vdW-DF3-opt1 predicts that orthorhombic W2MoCo3 (No. 25) has an electronic density of states near the Fermi level (within about 0.2 eV) of 1.148 states/eV per atom. GGA-PBEsol gives monoclinic CrSi (No. 14) (-3% uniaxial strain along [100]) an electronic density of states near the Fermi level (within about 0.2 eV) of 0.635 states/eV per atom, a ΔE vs. the undeformed cell of 13.04 meV per atom and a uniaxial stress (tension positive) of -12.16 GPa.